Q: What does r²SCAN + T-matrix and Boltzmann transport give for hydrogen at an interstitial site (H_i) in Ge-I ([defect] = 1×10²⁰ cm⁻³, q = +1, ignoring scattering from mobile carriers) (remark: this method missed its lab check on dopants that give free carriers; rough, as an atom is too loosely held to be harmonic)?
A: The LTC at room temperature with the defect modelled as massless and altering only the interatomic force constants is 52.4 W/mK.

Q: What does scalar-relativistic LDA give for an isolated neutral C–Sb atom pair (lowest electronic state found, relative to the separated-atom limit) (remark: not checked against measurements)?
A: The two-body interaction energy at 0.5 Å separation is 656.6 eV, the two-body interaction energy at 0.6 Å separation is 371.1 eV, the two-body interaction energy at 0.7 Å separation is 217.8 eV, the two-body interaction energy at 0.8 Å separation is 132.9 eV, the two-body interaction energy at 0.9 Å separation is 83.46 eV and the two-body interaction energy at 1 Å separation is 52.43 eV.

Q: What does rev-vdW-DF2 give for the surface reaction TiHNCl_ads → TiHN_ads + Cl_ads on TiN(100), N/Ti termination (remark: this method puts whole depositions too far uphill)?
A: The ΔE_rxn (species adsorbed separately) is 1.27 eV.

Q: What does ωB97M-V without VV10//ωB97X-D3(BJ) give for gaseous RuMeF (name: fluoro(methyl)ruthenium)?
A: The dipole moment is 2.15 D.

Q: What does transition-state theory on r²SCAN+rVV10 give for the etch step *CoF + *F → CoF2(g) (the Co is an adatom, and takes F from the terrace) on Co(0001) with 4.8 F per nm² on its terrace (0.84 nm² cell) (remark: not checked against measurements; the products lie above the transition state)?
A: The log10 of the rate constant in reciprocal seconds for surmounting the barrier from the start of the path, at 25 °C is 5.2, the log10 of the rate constant in reciprocal seconds for surmounting the barrier from the start of the path, at 250 °C is 8.7 and the log10 of the rate constant in reciprocal seconds for surmounting the barrier from the start of the path, at 600 °C is 10.5.

Task: estimate the r²SCAN+rVV10 result for wurtzite GaN doped with 8.33% B on the cation sites (film orientation (0001), +2% biaxial strain, Ga44B4N48 simulation cell, one quasi-random structure) (remark: not checked against measurements).
Answer: a lattice parameter 3.188 Å and cell length c 5.044 Å

Task: estimate the scalar-relativistic Hartree-Fock result for an isolated pair of neutral B and O atoms (lowest electronic state found, head-on collision, by centre-of-mass energy) (remark: not checked against measurements).
Answer: r_min at 1 eV 0.912 Å, r_min at 3 eV 0.885 Å, r_min at 10 eV 0.818 Å, r_min at 30 eV 0.711 Å, r_min at 100 eV 0.544 Å and r_min at 300 eV 0.3503 Å

Task: estimate the PBEsol on HSE06 geometries result for the oxygen–oxygen complex (O_i–O_i) in 4H-SiC in P6_3mc (4H polytype, charge -1, spin 1/2, about C1 symmetry, nucleus: C with 4 Si at 1.84 to 2.00 Å and 1 O at 2.10 Å, with the most spin) (remark: this charge is never the stable one).
Answer: isotropic HFCC for ¹³C 62.4 MHz, ¹³C anisotropic hyperfine parameter b (A∥ = a + 2b) 31.2 MHz and spin density integrated over the atom's Voronoi cell 0.309 electrons

Q: What does binary-encounter-Bethe (BEB) theory on Hartree-Fock orbitals with an ωB97M-V threshold give for gaseous GeCpCl3 (name: trichloro(cyclopentadienyl)germane) (remark: not checked against measurements)?
A: The maximum total electron ionization cross section σ_max is 21.9 Å² and the peak position of the electron-impact ionization cross section is 72 eV.

Task: estimate the HSE06-D3//r²SCAN+rVV10 result for HfCl4 adsorbed on hydroxylated β-Ga2O3(010), with 5.8 terminal OH and 5.8 bridging OH per nm² (coverage 0.73 per nm², intact) (remark: not checked against measurements).
Answer: electronic adsorption energy ΔE_ads, exothermic negative -2.64 eV

Q: What does DD-r²SCAN give for an antimony-on-lanthanum substitution (SbLa) in hexagonal La2O3 in P-3m1 (ground-state configuration in each charge state) (remark: not checked against measurements)?
A: The (0/2−) charge transition level above the VBM is 4.58 eV, the shift per unit pressure of the (0/-2) defect level measured from the valence band edge, ET − EV is 60 meV/GPa and the pressure coefficient of EC − ε(0/-2) is -57 meV/GPa.

Task: estimate the DFT-r2SCAN result for the •Si≡C3 defect near the SiO2/4H-SiC(11-20) interface (0.8 Å into the 4H-SiC from interface 2, total charge +1, reaction: Si-H + H in a bond of the channel → bare Si + H2) (remark: one path at one site in one model; an end point may not be fully relaxed; the same calculation in HSE06 missed its lab check).
Answer: energy of the final state relative to the neutral dangling bond alone, H2 in the gas and a hole at the valence edge of 4H-SiC -0.76 eV

Q: What does harmonic transition-state theory on RPBE//rev-vdW-DF2 give for CH3C(C)CHC(C)CH(a) → CH3C(C)CHC(C)C(a) + H(a) on the Ru(0001) facet?
A: The log10 of the forward rate constant in s⁻¹ at 200 °C is 7.8, the log10 of the forward rate constant in s⁻¹ at 300 °C is 8.7, the log10 of the forward rate constant in s⁻¹ at 400 °C is 9.4 and the log10(k_rev/s⁻¹) at 300 °C, per site at unit coverages is 8.1.

Task: estimate the optB88-vdW//rev-vdW-DF2 result for the reaction H2O* + O* → 2 OH* on Si-terminated C54-TiSi2(111) (remark: not checked against measurements).
Answer: ΔE_rxn (species adsorbed separately) -0.21 eV

Q: What does rev-vdW-DF2//r²SCAN+rVV10 give for the reaction N-H* + Ru(EtCp)(dmpd) → N-Ru(dmpd)* + EtCpH (Ru(EtCp)(dmpd) = (2,4-dimethylpentadienyl)(ethylcyclopentadienyl)ruthenium) at a full inhibitor layer of acetylacetone (enol) (bound by Hacac + NH2* → C5H7O2* + NH3; 3.4 per nm²), less one molecule per cell, on amorphous Si3N4 with 4.3 NH2 and 4.3 NH per nm² (1.16 nm² cell) (remark: not checked against measurements; its edge-sharing tetrahedra may be unusually reactive; one patch of a glass that a learned potential made; the slab has a lower form)?
A: The E(separated products) − E(separated reactants) is 2.37 eV.

Task: estimate the transition-state theory on HSE06-D3(BJ)//r²SCAN+rVV10 with a CCSD(T) cluster correction result for the reaction GeH3* + H* → GeH2* + H2(g) (elimination from an adsorbed fragment; the group's H leaves with the other site's H, and its Ge atom bonds to that site) at two neighbouring rebonded atoms at a step's foot (Si-GeH3 and Si-H) on otherwise H-covered Si(001)-2×1 with rebonded SB steps (4.73 nm² cell) (remark: not checked against measurements).
Answer: log10(k/s⁻¹) at 400 °C -9.5, log10(k/s⁻¹) at 600 °C -4.3, log10(k/s⁻¹) at 800 °C -1.1 and log10(k/s⁻¹) at 1000 °C 1.2